Computed values

We ran r2SCAN+U on CrFeO₆Sr₂ (space group #1) and found that its elastic stiffness C11 is 279 GPa, its elastic stiffness C12 is 91.7 GPa, its elastic stiffness C13 is 111 GPa, its elastic stiffness C22 is 290 GPa, its elastic stiffness C23 is 107 GPa and its elastic stiffness C33 is 178 GPa.
We ran HSE06 hybrid DFT on SrYAuTe2Se (space group Cmcm) and found that its calculated band gap E_g is 1.38 eV.
When Ni₂Pt (space group #63) is calculated with r2SCAN meta-GGA, the PDOS(E_F) of nickel 3d orbitals per eV per atom of Ni is 1.26 and the PDOS(E_F) of platinum 5d orbitals per eV per atom of Pt is 0.72.
When CaF₆K₂Mg (space group #123) is calculated with r2SCAN meta-GGA, the cell volume per atom is 14.8 Å³/atom.
When CuF₆LiTl (space group #163) is calculated with r2SCAN meta-GGA, the separation of the two highest valence bands in the VBM spin channel is 0.70 eV.
We ran r2SCAN meta-GGA on HfNi4Ga (space group F-43m) and found that its closest Ni–Ni contact distance is 2.36 Å, its minimum Hf–Ni interatomic distance is 2.78 Å and its minimum Ni–Ga interatomic distance is 2.78 Å.
When B₅CuO₁₀Tb (space group #72) is calculated with r2SCAN+U, the depth of the opposite-spin VBM below the overall VBM is 0.20 eV and the energy of the other spin channel's band edge above the conduction band minimum is 2.91 eV.
When Mo₈O₁₀Zn (space group #80) is calculated with r2SCAN+U, the cell volume per atom is 12.4 Å³/atom.
We ran r2SCAN+rVV10 on Br₆GeNa₂Zn (space group #146) and found that its electron effective mass in the ab plane is 0.57 m₀ and its electron m* (∥ c) is 4.6 m₀.
When GdGe₂NaO₆ (space group #15) is calculated with r2SCAN meta-GGA, the electron effective mass in a direction tilted 6 degrees from the c axis is 0.39 m₀, the m_e* (6° from a*) is 0.47 m₀ and the effective electron mass in the b direction is 0.52 m₀.
We ran r2SCAN meta-GGA on Pd₄Pt₂Sn (space group #12) and found that its ρλ product along the least favorable axis is 18.8 ×10⁻¹⁶ Ω m².
When CaPd6Au5 (space group Immm) is calculated with r2SCAN meta-GGA, the avg. Bader charge (Ca) is 1.36 e, the avg. Bader charge (Pd) is -0.05 e and the avg. Bader charge (Au) is -0.21 e.
We ran r2SCAN meta-GGA on Fe₂KSe₃ (space group #63) and found that its magnetic transition temperature (MFA) is 1750 K, its θ_CW is -1260 K, its spin wave (SW) bandwidth W_SW is 271 meV and its largest spin-wave velocity is 85 km/s.
When Ge₂La₆S₁₄V (space group #143) is calculated with r2SCAN meta-GGA, the electron effective mass in the ab plane is 1.8 m₀ and the electron m* (∥ c) is 0.72 m₀.
When PSc₅Se₅ (space group #12) is calculated with r2SCAN meta-GGA, the modulus of elasticity in shear is 52.1 GPa, the Young's modulus E is 128 GPa, the Poisson's ratio is 0.22, the theoretical density is 4.56 g cm⁻³, the bulk modulus is 76.6 GPa and the universal anisotropy is 0.43.
When Sr2Pd3Al5 (space group Ibam) is calculated with r2SCAN meta-GGA, the avg. Bader charge (Sr) is 1.34 e, the avg. Bader charge (Pd) is -2.25 e and the avg. Bader charge (Al) is 0.81 e.
We ran r2SCAN meta-GGA on Pd₆Ti₅Zr (space group #65) and found that its closest Ti–Ti contact distance is 2.72 Å, its minimum Ti–Pd interatomic distance is 2.75 Å and its minimum Zr–Pd interatomic distance is 2.84 Å.
When Fe₂GaMn (space group #139) is calculated with r2SCAN meta-GGA, the average Bader volume of Fe is 12.6 Å3, the average Bader volume of Mn is 11.7 Å3 and the average Bader volume of Ga is 14.1 Å3.
We ran r2SCAN meta-GGA on SrIn2 (space group Imma) and found that its colour parameter L* is 83, its CIELAB red-green coordinate a* is -1, its b* is -1 and its metric chroma C*_ab is 2.
We ran r2SCAN meta-GGA on As₄Ca₃CuPt₃ (space group #47) and found that its imaginary dielectric function ε_2 (interband only) at 3 eV is 9.5 and its imaginary dielectric function ε_2 (interband only) at 5 eV is 7.0.
We ran r2SCAN meta-GGA on La6RuIrPt2 (space group R3) and found that its 450 nm reflectance is 44 %, its 550 nm reflectance is 49 %, its 633 nm reflectance is 50 % and its 650 nm reflectance is 51 %.
When C₆H₇O₃F (space group #1) is calculated with r2SCAN+rVV10 shifted to the HSE06 gap, the direct absorption onset at α = 1 μm⁻¹ is 7.24 eV, the calculated absorption onset energy minus bandgap is 0.47 eV, the direct absorption onset at α = 10 μm⁻¹ is 8.65 eV, the linear absorption coefficient (direct transitions, 589 nm) is 0.00 per μm and the maximum theoretical PV efficiency for a 0.5-micrometer-thick absorber (direct absorption only) is 0.0 %.
We ran HSE06 hybrid DFT on RhSeBr (space group P21/m) and found that its calculated minimum direct band gap is 1.82 eV and its calculated band gap in the presence of spin-orbit coupling is 1.72 eV.
We ran r2SCAN meta-GGA on Al₂Au₆In₂Sr (space group #12) and found that its colour parameter L* is 87, its CIELAB red-green coordinate a* is -1, its b* is 3 and its metric chroma C*_ab is 3.